Simulation summary

Within HSE06 on r2SCAN geometries, an H atom (neighbours Ga at 2.09 Å (which has 3 O); nearest O at 2.67 and 2.75 Å; H at 0.774 Å) at an O vacancy holding two H (charge +1; as H2; the missing O was bonded to 2 In and 1 Ga; nearest metals In at 2.1 Å, Ga at 2.3 Å, In at 3.0 Å, Ga at 3.7 Å and Ga at 3.8 Å) in am-InGaZnO4 (remark: not checked against measurements; a learned potential made the glass; it may ionize in a larger cell; this form is never the stable one in HSE06) is found to have a ¹H isotropic hyperfine parameter a of -13.5 MHz, a ¹H HFCC (smallest-magnitude principal component) of 7.5 MHz, a second-strongest principal hyperfine coupling to the hydrogen-1 nucleus of -24.0 MHz and a ¹H hyperfine interaction along the principal axis of strongest coupling of -24.1 MHz.